[rSCAN] Cd4Se3S (Pm-3m, #221), biaxial ε_∥ = +1%, (001) plane (remark: doubtful): density of states within about 0.2 eV of the Fermi level = 0.043 states/eV per atom
[DFT-LDA] Fe2GaAs (P2_1, #4), biaxial ε_∥ = +2%, (001) plane: density of states within about 0.2 eV of the Fermi level = 1.167 states/eV per atom, energy relative to the unstrained cell = 8.526 meV/atom, mean in-plane stress, positive in tension = 5.580 GPa
[DFT (PBE)] Ir2Si (P6_3/mmc, #194): density of states within about 0.2 eV of the Fermi level = 0.499 states/eV per atom
[DFT (PBE)] SrSnNbTiO6 (F-43m, #216), under 2.5 GPa pressure: density of states within about 0.2 eV of the Fermi level = 0.263 states/eV per atom
[r2SCAN meta-GGA] YScPb (I4/mmm, #139): density of states within about 0.2 eV of the Fermi level = 1.177 states/eV per atom
[PBE+D3(BJ)] VSnS2Se2 (P3m1, #156), biaxially strained by +2% in the (0001) plane, cell otherwise fixed: density of states within about 0.2 eV of the Fermi level = 0.473 states/eV per atom, spin polarisation near the Fermi level = 81.12 %, largest spin moment on one atom = 1.245 μB, energy relative to the unstrained cell = 7.517 meV/atom, mean in-plane stress, positive in tension = 2.645 GPa
[DFT (PBE)] FeNi2TeO6 (R3), +2% biaxial strain in the (0001) plane, other dimensions held (remark: not the ground state; doubtful): density of states within about 0.2 eV of the Fermi level = 0.236 states/eV per atom, spin polarisation near the Fermi level = -89.46 %, largest spin moment on one atom = 3.844 μB, energy relative to the unstrained cell = 9.816 meV/atom
[DFT (PBE)] Fe2PtPd3Ni2 (Amm2, #38), ε_[010] = +3.6%, uniaxial: density of states within about 0.2 eV of the Fermi level = 0.758 states/eV per atom, spin polarisation near the Fermi level = -60.97 %, largest spin moment on one atom = 3.249 μB
[DFT (PBE)] chromium(II) hydride (CrH2) (Fm-3m, #225), same cell size and shape as VH2 (remark: doubtful): density of states within about 0.2 eV of the Fermi level = 0.638 states/eV per atom, mean Fermi velocity = 2.868 10⁵ m/s, largest spin moment on one atom = 1.139 μB, elastic constant C11 = -118.9 GPa, elastic constant C12 = -242.2 GPa, elastic constant C44 = 72.30 GPa
[DFT (PBE)] HfSi3C2Ge2 (P3m1), at 6 GPa: density of states within about 0.2 eV of the Fermi level = 0.358 states/eV per atom
[DFT (PBEsol)] Mg3Sc (Pm-3m): density of states within about 0.2 eV of the Fermi level = 0.902 states/eV per atom, mean Fermi velocity = 4.342 10⁵ m/s, shear modulus (Hill average) = 17.36 GPa, Young's modulus (Hill average) = 46.17 GPa, elastic constant C11 = 48.91 GPa, elastic constant C12 = 43.30 GPa
[WC] VWTe4, nanosheet: density of states within about 0.2 eV of the Fermi level = 0.468 states/eV per atom, spin polarisation near the Fermi level = -27.45 %, largest spin moment on one atom = 0.855 μB
[vdW-DF-cx] Mg3La (Fm-3m, #225): density of states within about 0.2 eV of the Fermi level = 0.507 states/eV per atom, mean Fermi velocity = 5.533 10⁵ m/s
[DFT-LDA] Ga4N2PAs (P3m1, #156), ε_[0001] = +2.25%, uniaxial: density of states within about 0.2 eV of the Fermi level = 0.088 states/eV per atom, energy relative to the unstrained cell = 5.107 meV/atom, uniaxial stress, positive in tension = 4.422 GPa
[optB88-vdW] WZrN2 (Pmma, #51): density of states within about 0.2 eV of the Fermi level = 0.291 states/eV per atom
[WC] B32 lithium aluminide, ε_[001] = +3%, uniaxial: density of states within about 0.2 eV of the Fermi level = 0.173 states/eV per atom, mean Fermi velocity = 5.883 10⁵ m/s